Computed values

r2SCAN gives one impact of a neutral 6.8 eV Xe atom on clean Pt(111) (incident at 45° from the normal, on a line that passes 1.72 Å from Pt at the top and 1.99 Å from Pt at the top, slab at 0 K, at the moment of the greatest force on the projectile) (remark: not checked against measurements; one trajectory, not a mean) a potential energy V (zero for the slab at rest with the projectile far away) of 2.13 eV.
PBEsol on r²SCAN geometries predicts that one impact of a neutral 35 eV Ar atom on Cl-passivated 2×1 Si(100) surface with each dimer atom capped by a single Cl (incident along the normal, aimed at a point 0.1 Å from the highest atom, which is Cl, on a line that passes 0.10 Å from Cl 1.9 Å above the top and 0.67 Å from Si at the top, slab at 0 K, at the moment of the greatest force on the projectile) (remark: not checked against measurements; one trajectory, not a mean) has a potential energy V (zero for the slab at rest with the projectile far away) of 17.86 eV.